Simulation summary

* Ga$_{2}$In$_{2}$As$_{3}$Sb in No. 8: LDA lowest optical-branch frequency at the BZ center (negative for an imaginary mode) 36.09 cm⁻¹
* IrCo3Si4 in R3: SevenNet-l3i5 (machine-learned potential) lowest optical-branch frequency at the BZ center (negative for an imaginary mode) 104.3 cm⁻¹
* α-cristobalite germanium dioxide in No. 92: GGA-PBE lowest optical-branch frequency at the BZ center (negative for an imaginary mode) 64.81 cm⁻¹
* PZT 50/50 in No. 25, (001) biaxial strain, ε$_{∥}$ = +1%, ε$_{⊥}$ = 0: GGA-PBEsol lowest optical-branch frequency at the BZ center (negative for an imaginary mode) -48.68 cm⁻¹
* ZrSiGe$_{2}$ in No. 156: MACE-MPA-0 (machine-learned potential) lowest optical-branch frequency at the BZ center (negative for an imaginary mode) -61.76 cm⁻¹
* calcium stannate in No. 221, using the CaTiO$_{3}$ cell parameters: r²SCAN lowest optical-branch frequency at the BZ center (negative for an imaginary mode) -72.94 cm⁻¹
* GaSrGeH in No. 156: r²SCAN lowest optical-branch frequency at the BZ center (negative for an imaginary mode) 115.2 cm⁻¹
* Sb$_{2}$SeTe$_{2}$, atomically thin sheet, ε$_{biax}$ = +0.75% in plane: PET-OMat-S (machine-learned potential) lowest optical-branch frequency at the BZ center (negative for an imaginary mode) 46.66 cm⁻¹
* TaTiO$_{4}$ in No. 115: SevenNet-l3i5 (machine-learned potential) lowest optical-branch frequency at the BZ center (negative for an imaginary mode) -79.09 cm⁻¹
* wurtzite cadmium telluride: GGA-PBE lowest optical-branch frequency at the BZ center (negative for an imaginary mode) 25.96 cm⁻¹
* AuNa$_{2}$ in No. 140: LDA lowest optical-branch frequency at the BZ center (negative for an imaginary mode) 69.56 cm⁻¹
* YLaN$_{2}$ in No. 123: MACE-MPA-0 (machine-learned potential) lowest optical-branch frequency at the BZ center (negative for an imaginary mode) -178.3 cm⁻¹